Calculated properties

| Crystal | Space group | Functional | Remark | Enthalpy of mixing ΔH_mix from the P4/nmm end members NpOI and NpOBr [meV/atom] |
|---|---|---|---|---|
| BrINp2O2 | Imma | SevenNet-l3i5 (machine-learned potential) | doubtful: it includes the strain energy of another functional's geometry | -2.314 |